1. Si4C3Ge in Cm: optB88-vdW electronic density of states near the Fermi level (within about 0.2 eV) 0.216 states/eV per atom
2. MgInS2I in P2/m: PET-MAD-S 1.6 (machine-learned potential) compression modulus 34 GPa